When the (112) surface of Ba5Ge3O (space group P4/ncc) is calculated with r2SCAN+rVV10, the surface energy γ is 0.54 J m-2.